Simulation summary

According to r2SCAN+rVV10, the (001) surface plane of NH$_{4}$NaSO$_{4}$·2H$_{2}$O (No. 19) (Na termination above O) has a position of filled surface states above the valence band edge of 0.19 eV and an azimuthally averaged tensile surface stress of 0.0 N/m.
According to r2SCAN with HSE06 band edges, a selenium-on-sulfur antisite (SeS) in Mg$_{2}$ZnSe$_{2}$S (No. 36) (remark: Its formation energy is below zero at every Fermi level, so either the crystal takes up this defect in bulk, or a competing phase that would limit it isn't listed) has a number of unpaired electrons per defect of charge +1 of 1 and a number of unpaired electrons per defect of charge 0 of 0.00.